LN-type zinc tin trioxide, element: O by r2SCAN, initial state alone → mean initial-state O 1s core-level binding energy 526.87 eV, largest initial-state O 1s core-level shift between any two sites 0.00 eV
clinoenstatite-type magnesium metagermanate, element: O by r2SCAN, initial state alone → mean initial-state O 1s core-level binding energy 526.90 eV, largest initial-state O 1s core-level shift between any two sites 1.44 eV
SrAl₄O₇ (strontium dialuminate) (space group C2/c, #15), element: O by r2SCAN, initial state alone → mean initial-state O 1s core-level binding energy 526.34 eV, largest initial-state O 1s core-level shift between any two sites 0.99 eV
Gd₂MoO₆ (space group C2/c, #15), element: O by r2SCAN, initial state alone → mean initial-state O 1s core-level binding energy 527.19 eV, largest initial-state O 1s core-level shift between any two sites 1.99 eV
La2PdO4 (space group Cmce), element: O by r2SCAN, initial state alone → mean initial-state O 1s core-level binding energy 527.15 eV, largest initial-state O 1s core-level shift between any two sites 1.56 eV
La₃AlO₆ (space group Cmc2₁, #36), element: O by r2SCAN, initial state alone → mean initial-state O 1s core-level binding energy 525.89 eV, largest initial-state O 1s core-level shift between any two sites 0.26 eV